Computed values

| Formula | Symmetry | System | Functional | Remark | Electron effective mass [m_e] | measured |
|---|---|---|---|---|---|---|
| SnGe2O6 | C222 | - | r²SCAN | - | 0.41 | - |
| vacancy-ordered double perovskite K2SnBr6 | Fm-3m, No. 225 | - | PBEsol | - | 0.28 | - |
| MoSe2 | - | sheet, +2.4% uniaxial strain in its plane, at right angles to a shortest lattice vector, other dimensions held | LDA | - | 0.51 | - |
| Y2CdS4 thiospinel | - | at 0.5 GPa | r²SCAN | - | 0.26 | - |
| cubic Cs3Bi | Fm-3m, No. 225 | at 2 GPa | r²SCAN | - | 0.40 | - |
| CaSrZr2O6 | Cmmm | - | PBE | - | 0.55 | - |
| BaSr3F8 | R-3m | -0.5% biaxial strain in the (0001) plane | WC | - | 0.49 | - |
| WMoO4 | Cm | - | r2SCAN+rVV10 | doubtful | 0.64 | - |
| Sc2GaAl2N5 | C2/m | on the lattice of Sc2InAl2N5 | PBE | - | 0.49 | - |
| InGaSe2 | - | ultrathin sheet | rev-vdW-DF2 | - | 0.16 | - |
| rhombohedral Mg2SnGeO6 | R3, No. 146 | - | PBE | - | 0.30 | - |
| orthorhombic Ag2ZnSnS4 | Pmn21, No. 31 | - | r2SCAN+D3(BJ)-ATM | - | 0.16 | - |
| InBa2NbO6 | P4/mmm | - | r²SCAN | - | 0.46 | - |
| InAlO3 | Cm | - | PBE | - | 0.26 | - |
| tetragonal Na3V6N11 | P4bm, No. 100 | - | r²SCAN | - | 1.57 | - |
| TiO2-B | - | +1.2% biaxial strain in the (010) plane | optB88-vdW | - | 1.90 | unstrained TiO2 (anatase, I41/amd): electron mass = 1 m_e (single crystal) |
| trigonal W2MoO9 | P-3m1, No. 164 | +1.6% uniaxial strain along [0001], other dimensions held | PBEsol | doubtful: the gap is so narrow that the bands may be inverted | 0.22 | - |
| Si2GeN4 | P21/m | +1% uniaxial strain along [010] | PBE+D3(BJ) | - | 0.42 | - |
| rhombohedral K2ClBr | R-3m, No. 166 | +1% biaxial strain in the (0001) plane | r2SCAN+D3(BJ) | - | 0.41 | - |
| theta-Al2O3 | C2/m, No. 12 | -3% biaxial strain in the (001) plane, other dimensions held | PBEsol | - | 0.40 | - |
| Cu2WS2Se2 | - | ultrathin sheet, +1.6% biaxial strain in its plane | PBE | doubtful: the differences between the cells may be largely numerical noise or rounding | 1.15 | - |
| marcasite FeS2 | Pnnm, No. 58 | - | PBEsol | - | 1.47 | - |
| rhombohedral AuBiSbCl | R3m, No. 160 | at 1 GPa | PBE | - | 0.28 | - |
| tetragonal Pb2HfTiO6 | I4mm, No. 107 | at 2.5 GPa | r²SCAN | doubtful | 0.94 | - |
| hexagonal Li4SrCS | P-6m2, No. 187 | - | PBE | doubtful: the gap is so narrow that the bands may be inverted | 0.26 | - |
| monoclinic K2SbNbO6 | Pm, No. 6 | +1.5% shear strain between [100] and [010] | PBEsol | doubtful: it relaxed to a cell whose proportions differ from the given one's by over 8% | 0.25 | - |
| tetragonal Ga4AlP5 | I-4, No. 82 | on the lattice of Ga4AlAs5 | PBE | - | 0.08 | - |
| Ba2ZrPbO6 | P4/mmm | - | RPBE | - | 0.19 | - |
| tetragonal KLiH2S2 | P-4m2, No. 115 | at 4 GPa | PBE+D3(BJ) | - | 0.47 | - |
| Ba3Zr2SnO9 | Cmmm | at 10 GPa | r²SCAN | - | 0.85 | - |
| calcite-type ScBO3 | R-3c | - | RPBE+U | - | 1.49 | - |
| trigonal In3GaTeSe3 | P3m1, No. 156 | - | r²SCAN | - | 0.11 | - |